First-principles data

Formula & Space group & Functional & S release energy relative to solid S [eV per S atom] & Mass of sulfur liberated in step 1 relative to initial sample mass [%] \\
\hline
orthorhombic RbCuZrS3 & No. 63 & r²SCAN+rVV10 & 1.86 & 7.1 \\